Calculated properties

optB88-vdW//rev-vdW-DF2 predicts that the reaction Hdmap* → dmap* + H* on Al/Cu-terminated η2-CuAl(001) (axes b < c < a) (Hdmap: 1-dimethylamino-2-propanol, dmap: 1-dimethylamino-2-propoxide) (remark: not checked against measurements) has a ΔE of reaction with adsorbates at infinite separation of -1.26 eV.
r²SCAN+rVV10 predicts that a Ga dangling bond (backed by two As and one O) near the interface of Al2O3 on cation-terminated In0.5Ga0.5As(001) (0.5 Å into the In0.5Ga0.5As from interface 1, the upper cation-terminated (001) face of In0.5Ga0.5As against Al2O3, total charge 0, reaction: among the atoms of Ga• + NH3, a step that breaks N-H and forms Ga-H and Al-O) (remark: one path at one site in one model; a more direct path may be much lower; not checked against measurements) has an apparent activation energy relative to the separated neutral dangling bond and gas-phase NH₃ of 0.79 eV.
r2SCAN gives a Zn atom (bonded to 4 O at 1.91 to 2.20 Å) in a-In–Ga–Zn–O with cation ratio In:Ga:Zn = 1:4:1 (defect-free, quenched sample 4) (remark: such values missed their lab check; a learned potential made the glass) a nuclear quadrupole coupling constant C_Q of ⁶⁷Zn of 31.7 MHz and an electric field gradient asymmetry parameter of 0.78.
r²SCAN molecular dynamics gives the recoil ejection of SiF2 from the surface of rearranged form of amorphous Si3N4 with NH2 and NH, then modified (added HF: 6.9 per nm²) (kick along the outward normal to the group SiF2 as a whole, which has 2 Si-N bonds to the surface and whose Si lies 3.41 Å below the highest atom, 1.16 nm² cell at 0 K, one trajectory after a recoil of 14.59 eV, the departing fragment being the kicked atoms with any ligands that hung on them, less any that have broken away) (remark: a learned potential made the glass) a rise of the departing fragment at a time of 8.26 fs of 0.52 Å, a rise of the departing fragment at a time of 17.06 fs of 1.00 Å, a rise of the departing fragment at a time of 29.06 fs of 1.52 Å, a rise of the departing fragment at a time of 47.06 fs of 2.03 Å, a rise of the departing fragment at a time of 79.44 fs of 2.51 Å and a rise of the departing fragment at a time of 120.56 fs of 3.01 Å.
rev-vdW-DF2 predicts that the band of the antisymmetric C-H stretch of CH3 bonded to Ir (2 modes per cell) at the reacting site after the step SiMe3* → SiMe2* + Me* (earlier: SiMe3(NMe2) dissociates at its bond to NMe2) on pristine Ir(111) (1.0 nm² cell) (remark: the product may have lower forms) has a mean internuclear distance r of the bonds taking part in the stretch of 1.101 Å.
RPBE-D3//r²SCAN+rVV10 predicts that EtSH adsorbed on bare amorphous HfO2 (coverage 0.84 per nm², intact) (remark: not checked against measurements; one small patch, and a learned potential made the glass; at best metastable, as a reacted form is lower in r2SCAN+rVV10) has an adsorption energy, negative when adsorption is favourable of -1.27 eV.
ωB97X-D3(BJ) gives the entrance complex for the In(CH₂)(CH₃)₂ + HBr abstraction channel of the gas-phase Br + In(CH₃)₃ reaction (doublet) a r_C–H (bond cleaved in the reaction) of 1.09 Å, a C-H Mayer bond order (bond broken by the reaction) of 0.96, a Br-H internuclear distance for the bond formed in going from reactants to products of 3.49 Å and a MBO(Br–H) for the bond formed during the reaction of 0.00.
r2SCAN predicts that the H–O complex (Hᵢ–Oᵢ) in 4H-SiC (net spin 1 μB at charge 0 and 0 μB at charge -1, in a metastable form at charge -1) (remark: one charge is never the lowest (negative U); one charge would lose its carrier to a band; such energies were too low in their lab check) has a vertical photoionisation energy for electron release from charge state -1 of 0.54 eV and a vertical photoluminescence energy for hole capture at charge -1 of 2.07 eV.